Computed values

1. alpha-cristobalite SiO2 (101) surface carrying 4.9 × 10¹⁴ single silanols/cm², band of the symmetric Si-C stretch of CH3 bonded to Si (mixed with the symmetric Si-O stretch of O bonded to two Si; one mode per cell) at the reacting site before the step O-SiMe3* + AlMe3 → O-AlMe2* + SiMe4 (earlier: SiMe3(NMe2) binds at O-H and loses NMe2 as HNMe2), 1.6 nm² per periodic cell: rev-vdW-DF2 (remark: such values missed their lab check in r2SCAN+rVV10; less sure, as it couples to atoms that were held) harmonic normal-mode frequency 579 cm^-1